Simulation summary

formula  case  theory  theoretical band-gap energy [eV]  lab value
famatinite (Cu3SbS4)  ε_[100] = +2%, uniaxial  PBEsol  0.00  unstrained Cu3SbS4 (famatinite, I-42m): band gap = 0.74 eV (298 K)